First-principles data

LaCu2GaAl in I-4m2 | DFT-r2SCAN (remark: metallic, and in good metals electrons carry most of the heat) | Pugh's ductility index (B/G) 2.26 | longitudinal sound velocity 4.70 km/s | transverse acoustic velocity 2.48 km/s | average sound velocity 2.78 km/s | Θ<sub>D</sub> 313 K | minimum phonon thermal conductivity 0.77 W/(m K)